First-principles data

Calculations on the reaction O-[C3H9Si]* + Cu(hfac)2 → O-Cu(hfac)* + [C3H9Si]hfac (Cu(hfac)2 = bis(hexafluoroacetylacetonato)copper) at a full inhibitor layer of (dimethylamino)trimethylsilane (bound by SiMe3(NMe2) + H* → SiC3H9* + C2H7N; 0.7 per nm²) on model SiOCH: methylated a-SiO2, 2.8 Si-CH3 nm⁻², 1.4 OH nm⁻² (1.45 nm² supercell) with r²SCAN+rVV10 (remark: an unconfirmed saddle; one patch of a glass that a learned potential made; the slab may have a lower form) yield a reacting Si-O distance at the transition state (shorter of two) of 1.88 Å, a reacting Si-O distance at the transition state (longer of two) of 2.22 Å, a reacting Cu-O distance at the transition state (shortest of 3) of 1.90 Å and a reacting Cu-O distance at the transition state (longest of 3) of 2.24 Å.
Calculations on the reaction O-[C4H12NSi]* + Hf(OiPr)4 → O-Hf(OiPr)3* + [C4H12NSi]OiPr (Hf(OiPr)4 = tetraisopropoxohafnium) at a full inhibitor layer of bis(dimethylamino)dimethylsilane (bound by SiMe2(NMe2)2 + H* → SiC4H12N* + C2H7N; 1.7 per nm²), less one molecule per cell, on a-HfO2 (6.7 OH/nm²) (1.19 nm² supercell) with r²SCAN+rVV10 (remark: one patch of a glass that a learned potential made) yield a reacting Si-O distance at the transition state (shorter of two) of 1.79 Å, a reacting Si-O distance at the transition state (longer of two) of 2.00 Å, a reacting Hf-O distance at the transition state (shorter of two) of 2.11 Å and a reacting Hf-O distance at the transition state (longer of two) of 2.18 Å.
With r²SCAN+rVV10, we obtain for the reaction O-[C10H23Si]* + MoO2Cl2 → O-MoOCl2(O[C10H23Si])* at a full inhibitor layer of (dimethylamino)dimethyl(octyl)silane (bound by SiMe2(nOct)(NMe2) + H* → SiC10H23* + C2H7N; 2.7 per nm²) on amorphous Al2O3 with 7.2 OH per nm² (1.11 nm² cell) (remark: an unconfirmed saddle; one patch of a glass that a learned potential made; the slab has a lower form) a reacting Si-O distance at the transition state (shorter of two) of 1.94 Å, a reacting Si-O distance at the transition state (longer of two) of 1.97 Å and a reacting Mo-O distance at the transition state of 2.05 Å.